Formula, Symmetry, Case, Theory, Result
GaPt₂Si, "P4/mmm, No. 123", -, MS2, density of states within about 0.2 eV of the Fermi level 0.323 states/eV per atom; mean Fermi velocity 8.183 10⁵ m/s
TiB, Pnma, -, HSE06 hybrid DFT, density of states within about 0.2 eV of the Fermi level 0.336 states/eV per atom
ZrNi6Al, P4/mmm, +3% biaxial strain in the (110) plane, DFT-LDA, density of states within about 0.2 eV of the Fermi level 0.793 states/eV per atom
BaRh2AsP, I4mm, -, SOGGA, density of states within about 0.2 eV of the Fermi level 0.597 states/eV per atom
MgScTa, "I4mm, No. 107", -, LAK, density of states within about 0.2 eV of the Fermi level 0.485 states/eV per atom; mean Fermi velocity 2.539 10⁵ m/s
N₂YZr, "R3̄m, No. 166", -, rev-vdW-DF2, density of states within about 0.2 eV of the Fermi level 0.236 states/eV per atom; mean Fermi velocity 8.300 10⁵ m/s
D019 Co₃W, "P6₃/mmc, No. 194", "biaxial ε∥ = -3%, (101̄0) plane", r2SCAN meta-GGA, "density of states within about 0.2 eV of the Fermi level 0.521 states/eV per atom; spin polarisation near the Fermi level 8.26 %; largest spin moment on one atom 0.752 μB; energy relative to the unstrained cell 32.24 meV/atom; mean in-plane stress, positive in tension -17.05 GPa"
ordered Sn₀.₅Ge₀.₅, "P6₃mc, No. 186", -, mBEEF, density of states within about 0.2 eV of the Fermi level 0.026 states/eV per atom
CaPdAuGa, R3m, -, WC, density of states within about 0.2 eV of the Fermi level 0.449 states/eV per atom; mean Fermi velocity 7.465 10⁵ m/s
AgAl₄Cu₂Ir, "P3m1, No. 156", -, SOGGA, density of states within about 0.2 eV of the Fermi level 0.233 states/eV per atom
NbW₄Zr, "F4̄3m, No. 216", -, DFT-LDA, density of states within about 0.2 eV of the Fermi level 0.512 states/eV per atom
CMo₂N₃Zr₂, "Cmmm, No. 65", -, PBEsol+SOC, density of states within about 0.2 eV of the Fermi level 0.508 states/eV per atom